Computed values

- tetragonal K₂Na₂Cd₄BiAs₃ [I4mm, No. 107]: PET-OMat-S (machine-learned potential) K_0 22 GPa